The reaction AsHC(CH3)3* → AsH* + H* + CH2C(CH3)2(g) (β-hydride elimination; the group's β H atom goes to a surface P atom that is bonded to its site) at two bonded surface atoms (Ga-AsHC(CH3)3 and P-H) on otherwise adsorbate-free GaP(110) surface (1.25 nm² cell) was studied in HSE06-D3(BJ)//r2SCAN+rVV10 (remark: not checked against measurements), where its reaction energy with products at infinite separation equals 2.46 eV, its ΔEr to the adsorbed product state, prior to desorption equals 1.82 eV and its energy of desorption of the gaseous product equals 0.65 eV.